According to DFT-r2SCAN, barium disulfide (BaS2) (Cmcm, orthorhombic) has a calculated minimum direct energy gap of 2.159 eV. According to DFT-PBEsol, LaInOTe (R3m) has a calculated minimum direct energy gap of 1.615 eV.